| Formula | Symmetry | System | Functional | CBM depth below vacuum [eV] |
|---|---|---|---|---|
| Ca3Si2P4 | P21/c | (10-1) surface, outermost layer Si, subsurface SiP, from the bulk band edges | hybrid DFT (HSE06) | 2.9 |